(Sc, Mo) co-doped rutile TiO2 with 2 Sc and 1 Mo on Ti sites in 8 formula units (Imm2 symmetry, lowest in energy of the configurations tested, zero-stress cell, axes as in ideal rutile (a ≤ b), single domain at constant strain and 0 K) was studied in DFT-PBEsol (remark: the same calculation in r2SCAN+rVV10 missed its lab check; the cell is polar, so this may be a frozen ferroelectric's response; undoped rutile TiO2 comes out much too soft), where its mean static permittivity equals 60.5, its static permittivity along a equals 62.7, its static permittivity along b equals 62.7 and its static permittivity along c equals 56.1.

P21/c Hf0.5Zr0.5O2 with 6.25% of the cations replaced by Ga, charge-balanced by O vacancies at 1.56% site concentration (+2% biaxial strain relative to the polar phase's (111) plane, lowest-energy orientation for this phase, one Hf15Zr15Ga2O63 SQS cell) was studied in DFT-r2SCAN (remark: not checked against measurements), where its mean static permittivity (at fixed strain) equals 21.7, its static permittivity normal to the film (at fixed strain, with its long axis at about 55° to the film's normal, its twofold axis at about 55° to the film's normal and the normal within its obtuse angle) equals 22.0, its mean optical permittivity equals 4.79, its lowest principal static permittivity (at fixed strain) equals 19.0, its middle principal static permittivity (at fixed strain) equals 20.9 and its highest principal static permittivity (at fixed strain) equals 25.3.